{"formula": "In₂Ga₃AlP₄Sb₂", "sg": "#8", "xc": "HSE06", "calculated electronic band gap [eV]": 0.52}
{"formula": "RuCu₃O₆", "sg": "#148", "case": "Co substitutional on Ru (Co_Ru) (site 2 of 2), 1 in 4", "xc": "r2SCAN+rVV10", "near-Fermi-level density of states (DOS, window half-width ≈ 0.4 eV) [states/eV per atom]": 0.357, "DOS spin polarization near EF [%]": -30.38, "cell spin magnetic moment [μ_B]": 6.99, "maximum local spin moment [μ_B]": 2.745}
{"formula": "Ni7GaAs2", "sg": "I4/mmm", "xc": "SG4", "near-Fermi-level density of states (DOS, window half-width ≈ 0.4 eV) [states/eV per atom]": 0.591}
{"formula": "Cd5S2Se3", "sg": "C2", "case": "neutral O interstitial, 40-atom cell", "xc": "LDA", "calculated largest energy gap near the Fermi level [eV]": 0.267, "calculated E_LUMO − E_HOMO [eV]": 0.267}